Calculated properties

hydroxylated monoclinic ZrO2(-111), with 4.5 bridging OH per nm², surface Zr atom (bonded to 6 O, and to F of the adsorbate; 1.5 Å below the adsorbate-free surface's top heavy atom; one of 2 alike) beside intact adsorbed WF6, coverage 0.75 per nm²; HSE06 ΔSCF on r2SCAN+rVV10 geometries (remark: its lab check passed, but had no case like this; its calibration, in a metal, may not carry over; a bond of the surface opens; less sure for a transition metal in a compound); Zr 3d5/2 binding energy (referenced to the vacuum level of the adsorbate-free surface, calibrated to one measured line) 186.36 eV
Si–N bond-breaking reaction between H3PO4 and Si(NH2)2(OH)-NHSiH3 (silicon nitride in the cluster approximation) under aqueous conditions, extra explicit waters: 4, etchant: 1 M, mechanism: associative; LC-ωPBE-D3(BJ)/SMD//B3LYP-D4 (remark: this method missed its lab check; in ωB97M-V/SMD it lies below a neighboring minimum, so is no barrier from that side); free energy of the H-transfer transition state TS4 relative to the isolated reactants at 25 °C -53.8 kJ mol⁻¹
α-In2Se3-prototype monolayer AlGaSe2Te (top to bottom Se-Ga-Te-Al-Se), AbBaC-stacked polar form on the polar form's lattice, the polar form being the one with its fourfold metal below; DFT-PBEsol (remark: not checked against measurements; rough, as the gap is nearly or fully closed; the gap closes away from the polar form, so it's sensitive to the k-mesh; the polar form is unstable); total energy minus that of the polar structure -29.16 meV per 5-atom cell
tetragonal (P42/nmc) Hf0.5Zr0.5O2:Mg with Mg at a cation-site fraction of 6.25% and compensating V_O at an O-site fraction of 3.12%, film constrained in plane to the (111) net of the polar phase, biaxially strained by 0%, own lowest-energy orientation, alloy modeled by one Hf15Zr15Mg2O62 SQS; HSE06 on r2SCAN+rVV10 geometries (remark: the same calculation in r2SCAN+rVV10 missed its lab check; the tetragonal cell is distorted, and is tetragonal only on average); ΔE relative to the polar Pca2_1 film 5.8 meV per formula unit
Si0.5Ge0.5(100) p(2×2) buckled-dimer surface with 6.5 O atoms nm⁻² adsorbed on the initially clean surface, simulation cell with a 1.23 nm² cross-section parallel to the surface; r2SCAN+rVV10 (remark: a rebuilt layer, which a real surface needn't reach; one random arrangement of the alloy); average Bader charge of added O bonded to 2 Si, at least one of which lies more than 0.6 Å above it -1.69 e; d_avg(O–Si) for introduced O bound to 2 Si (the highest of them more than 0.6 Å above that O) 1.638 Å
amorphous indium zinc oxide with an atomic In:Zn ratio of 1:1, O atom (bonded to 2 In and 2 Zn; 3.44 Å from the defect) at an O vacancy with one H 4.1 Å away (charge -1; as H on metal; the missing O was bonded to 2 In and 2 Zn; the metals nearest to the vacant site are Zn at 1.6 Å, In at 1.8 Å, In at 2.5 Å, In at 3.1 Å and Zn at 3.3 Å); DFT (r2SCAN) (remark: not checked against measurements; a learned potential made the glass; metals trap two of the electrons, and in HSE06 such forms are almost never as stable as charge +1; without the cell's charged background, about 0.2 eV higher per unit of positive charge; with the core hole its sign may differ); O 1s BE shift (initial state only) vs. mean O BE of the defect-free film -0.16 eV; initial-state chemical shift of the O 1s XPS binding energy from the same atom's defect-free value 0.13 eV
amorphous gallium zinc oxide with an atomic Ga:Zn ratio of 2:1, O atom (bonded to 2 Ga and 1 Zn at 1.87 to 1.99 Å), pristine structure from quench run 8; HSE06 on r2SCAN geometries (remark: such values missed their lab check; a learned potential made the glass); ¹⁷O quadrupole coupling C_Q (eQV_zz/h) 4.66 MHz
free-standing (110)-cut membrane of rutile-structured TiO2 (P42/mnm) comprising 6 cationic layers, 2×1 cell, bare, 1 Zr_Ti per 38 Å² cell, dopants in the outermost cation layer; PBEsol on r2SCAN+rVV10 geometries (remark: the same calculation in r2SCAN+rVV10 missed its lab check); segregation energy from the film's middle (negative if favorable) 0.067 eV per Zr
step with initial state cyclo[CCCHCHCH]* and final state CCHCHCHC* on Ir (100); rev-vdW-DF2; breaking C–C bond length in the transition state 2.06 Å; ν_imag of the transition state (magnitude, slab frozen) 558 1/cm; net Bader charge on the adsorbate in the activated complex -0.40 e; change in forward activation energy on including zero-point energy -0.08 eV
zircon (ZrSiO4), P_Si, total magnetization (μB): 0 for q = +1, 1 for q = 0; HISS (remark: one charge is never the lowest (negative U); this method missed its lab check); (+/0) defect level above the top of the valence band 6.54 eV; (+/0) defect level below the bottom of the conduction band 0.88 eV
GeSe2 glass, one H2O molecule, min.-energy site, 1 cell, d(center–nearest atom) = 2.52 Å in pristine glass, min. contact d(O···Ge) = 1.98 Å; r2SCAN+rVV10 (remark: not checked against measurements; a learned potential made the glass; bonds of the glass change); solution energy (relative to the free gas, negative if bound) -0.56 eV; zero-point energy (ZPE) contribution to the energy of solution 0.08 eV
the gas-phase abstraction RuH2(PF3)4 + Cl → RuH(PF3)4 + HCl; ωB97X-D3(BJ); reaction entropy ΔSr (298 K, 1 bar) 26.2 J/(mol K); ZPE correction to ΔH_rxn -4.5 kJ mol⁻¹
interfacial diffusion of O at the Rh(111)/β-Si3N4(0001) coincidence interface, 25:3 heterointerface supercell, azimuthal angle 30°, misfit strain of 2% and 2% accommodated in Si3N4; DFT (r2SCAN) (remark: this method missed its lab check; an idealized interface; metastable, as the host can rebuild around the defect); Em(O_i) along [-101] 1.88 eV; Em(O_i) along [1-21] 1.88 eV
Ge(100)-(2×1) with every dimer capped by one OH and one H, the OH groups aligned on one side of the row, Ga atom (in C2H6Ga; bonded to 2 C, and to 2 O of the surface) of the adsorbed product of the step O-H* + GaMe3 → O-GaMe2* + CH4, θ = 0.78 nm⁻²; PBEsol ΔSCF on r2SCAN+rVV10 geometries (remark: its lab check passed, but had no case like this; its calibration, in a metal, may not carry over; the product may have lower forms); Ga 2p3/2 binding energy (referenced to the vacuum level of the adsorbate-free surface, calibrated to one measured line) 1121.42 eV
bare α-Al2O3(1-102), ordered monolayer of the phosphonic acid C8H19O3P (R-PO(OH)2 → RPO3H* + H*, R = octyl, H* on a surface anion), 2.74 molecules per nm², 2 per cell; rev-vdW-DF2 (remark: this kind of calculation missed its lab check; such tilts were far too large; protons moved, so the layer isn't quite the equation's product); mean θ_tilt (tail axis to surface normal) 60 degrees
the aqueous cleavage of the Si-Si bond of SiH2(NH2)-SiH3 (a cluster model of silicon-rich nitride) by OH⁻, 3 further explicit waters, etchant at 1 mol/L, associative path; ωB97M-V/SMD//B3LYP-D4 (remark: this method missed its lab check); ΔGRC relative to isolated reactants (T = 25 °C) 28.1 kJ mol⁻¹; G_rel of the Si–O bond-forming, H-transfer transition state TS1 (25 °C, zero at separated reactants) 37.8 kJ mol⁻¹; G(first intermediate, adduct) − G(separated reactants) at 25 °C 15.7 kJ mol⁻¹; free energy of the Si–Si cleavage transition state TS2 at 25 °C relative to the reactants at infinite separation 22.3 kJ mol⁻¹; Gibbs free energy change at 25 °C from the separated reactants to the second intermediate, with the bond broken and a new group bonded to the central atom -4.5 kJ mol⁻¹; ΔG(separated reactants → H-transfer TS3) at 25 °C 2.5 kJ mol⁻¹
gas-phase abstraction pathway from Ti(CH3)Cl3 + H to Ti(CH2)Cl3 + H2; CCSD(T)//ωB97X-D3(BJ) (remark: the same calculation in ωB97M-V missed its lab check on transition metals' reaction enthalpies); ΔrH(298 K) -19.6 kJ mol⁻¹
MoC (P-6m2), K migration by the vacancy mechanism, on Mo's site, paired with a vacancy of Mo; optB86b-vdW on r2SCAN geometries (remark: not checked against measurements; activation energies built on it missed their lab check); barrier to long-range 3D migration 4.55 eV; highest saddle-point energy for solute jumps, relative to the most stable solute–vacancy pair 4.55 eV
a-SiO2 (4.1 OH/nm²), band of the antisymmetric Mo-Cl stretch of Cl bonded to Mo (one mode per cell) at the reacting site after the step O-H* + (O)2MoCl3* → (O)3MoCl2* + HCl (earlier: MoCl5 binds at O-H and loses Cl as HCl, then the grafted group loses Cl as HCl to another O-H), cell covering 1.5 square nanometres; r2SCAN+rVV10 (remark: one small patch, and a learned potential made the glass; the product may have lower forms; less sure, as it couples to atoms that were held); proportion of the band due to the named motion 79 %
CaNiIn4 (Cmcm, no. 63); r2SCAN+SOC + Boltzmann transport (remark: the same calculation in r2SCAN missed its lab check); ρph along the a axis at 295 K 9.85 μΩ-cm; ρph along the b axis at 295 K 21.8 μΩ-cm; phonon-limited electrical resistivity along c at 295 K 16.0 μΩ-cm; ρph,avg at 295 K (average over directions) 14.3 μΩ-cm
Pd in place of one Rh atom 1.8 Å below the Rh(100) surface; r2SCAN+rVV10 on rescaled rev-vdW-DF2 geometries (remark: the same calculation in rev-vdW-DF2 missed its lab check on pure metals); substitution energy E_sub (Pd on the Rh site, elemental solid reference states) 0.39 eV; E_segr from a like site at 3.7 Å depth to this site (negative if exothermic) 0.09 eV
HfZrO4 (Pc, no. 7), Ga_Hf–Ta_Hf pair, polar orthorhombic phase, Hf and Zr in alternate (001) planes, charge +1, spin 1/2, about C1 symmetry, nucleus: Ga with 6 O at 1.97 to 2.05 Å, part of the defect, 2.02 Å from the atom with the most spin; r2SCAN on HSE06 geometries (remark: a lower, rearranged state exists; the isotropic part lacks core polarization; in a test radical the isotropic part was over 25% off the all-electron value); isotropic hyperfine parameter a(⁶⁹Ga) -83.8 MHz; Ga-69 dipolar hyperfine constant A_dip (A∥ = A_iso + 2A_dip) 0.87 MHz
β-Si3N4(10-10) (clean surface), etch step CCl4(g) → CCl3 (near the surface, with no covalent bond to it) + Cl (on 1 Si), with the surface's N-Si and N-Si parted (CCl4 breaking its C-Cl bond), computational cell spanning 1.32 nm² in the surface plane; r2SCAN+rVV10; vacuum-aligned HOMO level of the starting slab -5.13 eV; energy of the lowest unoccupied state of the initial slab, referenced to vacuum -3.27 eV
reaction chd* → cyclo[CH2CHCHCHCHCH]* + H* on Ru(0001) precovered with 2.0 CH2CHCHCH2 per nm², 1.02 nm² cell, chd: 1,3-cyclohexadiene; optB88-vdW//rev-vdW-DF2 (remark: the same calculation in rev-vdW-DF2 missed its lab check on clean surfaces' barriers; the barrier may be too high, as the path starts above the reactants' lowest state; any barrier to entering the layer is left out); apparent activation barrier, referenced to the gas-phase reactant -1.53 eV
clean AlN(10-10) surface, surface Al atom (bonded to 3 N, and to O of the adsorbate; level with the adsorbate-free surface's top heavy atom; Al-N 1.87 to 1.90 Å, Al-adsorbate O 1.88 Å; one of 3 alike) beside intact adsorbed Mo(CO)6, θ = 1.08 nm⁻²; r2SCAN ΔSCF on r2SCAN+rVV10 geometries (remark: its lab check passed, but had no case like this; its calibration, in a metal, may not carry over; a bond of the surface opens); Al 2p3/2 binding energy (referenced to the vacuum level of the adsorbate-free surface, calibrated to one measured line) 78.87 eV
decomposition of CH2CHCCH* into CHCHCCH* and H* over the Mo/Si-terminated (110) facet of MoSi2 in its tetragonal phase; rev-vdW-DF2 (remark: this method missed its lab check); activation energy from the adsorbed reactant 0.62 eV; apparent activation barrier, referenced to the gas-phase reactant -2.80 eV
hydrolytic cleavage of the hafnium–oxygen bond of the HfO2 model compound Hf(OH)3-OHf(OH)3 by H3O⁺ in aqueous acid, hydrolysis in 1 M etchant with 4 extra explicit solvent waters; ωB97M-V/SMD//B3LYP-D4 (remark: this method missed its lab check; the change with temperature is unreliable; the metal has fewer neighbors than in many solids, so may react far more easily than its film; the metal may hold too few waters; ωB97M-V's barriers on metals are below measured ones; forms with a further bridge, which can be much lower, were left out); Δ‡G at 80 °C (greatest increase from the reactants or any preceding local minimum) 61.1 kJ mol⁻¹; log10 k (Eyring, per bond, k in s⁻¹, 80 °C, 1 M etchant) 3.8; Δ‡G at 160 °C (greatest increase from the reactants or any preceding local minimum) 62.3 kJ mol⁻¹; log10 k (Eyring, per bond, k in s⁻¹, 160 °C, 1 M etchant) 5.4
HfC (Fm-3m, no. 225), vacancy-mediated migration of Rh, replacing hafnium, with a hafnium-site vacancy as its partner; optB86b-vdW on r2SCAN geometries (remark: not checked against measurements); impurity–vacancy binding energy (positive if attractive) 1.38 eV
(0001) facet of LaF3, reaction La* + 3 F* + PEt3(g) → La vacancy + LaF3(PEt3)(g) at a top La atom (originally bonded to 9 F), simulation cell with a 1.33 nm² cross-section parallel to the surface; HSE06-D3(BJ)//r2SCAN+rVV10 (remark: not checked against measurements); overall energy of reaction per atom etched 4.81 eV
TaSi2 (P6222, no. 180), Be_Si; PBEsol on r2SCAN geometries (remark: not checked against measurements); Be impurity formation energy, referenced to bulk Be and bulk Si 0.65 eV
reaction of the HF2⁻ anion with Sn(OH)3–OSn(OH)3 (model compound for SnO2) that cleaves the Sn–O linkage in water, pathway with the entering group first bound to the metal, at 1 M etchant with 4 more explicit waters; r2SCAN-D4/SMD//B3LYP-D4 (remark: this method missed its lab check; includes the metal's uptake of water; the metal may hold too few waters; forms with a further bridge, which can be much lower, were left out); ΔGRC relative to isolated reactants (T = 25 °C) -114.6 kJ mol⁻¹; G_rel of the Sn–F bond-forming, H-transfer transition state TS1 (25 °C, zero at separated reactants) -88.3 kJ mol⁻¹; Gibbs free energy of the first intermediate (bond intact, new non-water ligand on the metal) relative to the separated reactants at 25 °C -150.0 kJ mol⁻¹; G(TS2) − G(separated reactants) for the Sn–F bond-forming and H-transfer step at 25 °C -109.3 kJ mol⁻¹; ΔG of the second intermediate vs. separated reactants (bond intact, new ligand other than H2O on the metal, 25 °C) -167.9 kJ mol⁻¹; Gibbs energy ΔG of the Sn–O bond-breaking transition state TS3 at 25 °C referenced to infinitely separated reactants -112.8 kJ mol⁻¹
the reaction AlH2(acac)* → AlH2* + acac* on Al/Ru-terminated RuAl(110), acac: acetylacetonate; r2SCAN+rVV10//rev-vdW-DF2 (remark: this method puts whole depositions too far uphill; the slab's lower magnetic state isn't used); surface reaction energy ΔE, each adsorbate in its own cell 1.15 eV